First-principles data

- Ru2BeAl in Fm-3m: isotropic Eliashberg theory in PBEsol isotropic Migdal–Eliashberg critical temperature 8.0 K
- ScMg2Zr2 in I4/mmm: PBEsol ωln 14.2 meV, London penetration depth λL in the clean limit 67 nm, ξ0 (clean limit) 350 nm, relative spread of the superconducting gap Δk across the Fermi surface 91 %, λ⟨ω²⟩ 142 meV²
- potassium nonahydridorhenate(VII) (K2ReH9) in P-62m: HSE06 computed bandgap energy 6.45 eV
- Nb2Ga7C in R-3m: r2SCAN, for the best-conducting or the mean polarisation energy of the lowest-lying plasmon mode for the most conducting or the mean polarization 15.61 eV
- TlLaSe4 in P4/n: r2SCAN atomic volume 29.0 Å³ per atom
- Na4WO5 in P-1: r2SCAN ε_inf 3.18, frequency of the lowest-lying optic mode at the zone centre 57 cm^-1, highest zone-centre vibrational frequency including the LO shift 795 cm^-1, mean polar phonon frequency 118 cm^-1
- Li2Pb2Te3 in P-3m1: r2SCAN ε_inf 11.53, frequency of the lowest-lying optic mode at the zone centre 37 cm^-1, highest zone-centre vibrational frequency including the LO shift 372 cm^-1, mean polar phonon frequency 41 cm^-1
- TlBaCoF6 in F-43m: r2SCAN+U atomic volume 15.1 Å³ per atom
- LaBiTa2O8 in C2: r2SCAN+rVV10 atomic volume 13.3 Å³ per atom
- Sr2ZnO2Br2 in I4/mmm: r2SCAN+rVV10, averaged at 300 K direction-averaged hole mass 0.74 m_e
- KAl(SO4)2 in P-3: r2SCAN volumetric mass density 2.78 g/cm³, energy above the convex hull of competing phases -34 meV/atom, atomization energy per atom 4.82 eV atom⁻¹; vs measured: KAl(SO4)2 (P321): density 2.75 g/cm³
- CsAlH4 in I41/amd: time-dependent LDA TDDFT principal electron energy-loss peak position 17.4 eV
- ZrRh3B in Pm-3m: r2SCAN atomic volume 13.9 Å³ per atom
- CsP2ON3 in Ima2: r2SCAN ΔHf -1.07 eV atom⁻¹
- LuY2C6 in I4/mmm: r2SCAN atomic volume 13.5 Å³ per atom
- NaReO3 in Pm-3m: r2SCAN atomic volume 11.3 Å³ per atom